Calculated properties

| formula | symmetry | method | volume [Å³ per atom] |
|---|---|---|---|
| MgCu3S2Se2 | R3m, rhombohedral | PBEsol | 19.5 |